Simulation summary

| Formula | Symmetry | Method | Result |
|---|---|---|---|
| PdTeO4 | P21/c | r2SCAN | energy above the convex hull 68 meV per atom; cohesive energy of the solid 3.70 eV/atom; ρ 6.82 g/cm³; formation energy per atom including spin-orbit coupling -0.737 eV/atom |
| Ge1 Rh1 Ti1 | Ima2 | r2SCAN | Ti-3d N(EF) per eV per Ti atom 1.04; Rh-4d N(EF) per eV per Rh atom 0.66; Ge-4s N(EF) per eV per Ge atom 0.025; Ge-4p N(EF) per eV per Ge atom 0.17 |
| CaAu2Sb | Pmmm | r2SCAN | unscreened intraband plasma energy 5.06 eV; minimum principal-axis bare plasma energy ħω_p,min 3.04 eV; energy of the lowest-lying plasmon 1.97 eV; width of the transparency window above the plasmon 0.00 eV; solar absorptivity of the opaque material 41 %; VLT (10 nm film) 28 % |
| Cu1 Hf2 Ru1 | P4/mmm | r2SCAN | shear modulus 69.3 GPa; modulus of elasticity 183 GPa; Poisson ratio 0.32; ρ 12.9 g/cm³; bulk modulus under hydrostatic loading 167 GPa; elastic anisotropy (universal index) 0.05 |
| Ni2 Ru1 Ti3 | P4/mmm | r2SCAN | mean Bader atomic volume of titanium 9.8 Å³; mean Bader atomic volume of nickel 16.5 Å³; mean Bader atomic volume of ruthenium 19.9 Å³ |
| As1 Eu1 Na3 Sb2 Sr2 | Amm2 | HSE06 | theoretical E_gap 1.46 eV |
| Fr2 Rh3 S4 | Fmmm | r2SCAN+rVV10 | Rh-site μ_spin magnitude (incl. SOC) 0.72 Bohr magnetons; net spin moment with SOC 2.99 μB per formula unit |
| C18H15FO | Pc | r2SCAN+rVV10 | effective mass of electrons 22.00 mₑ |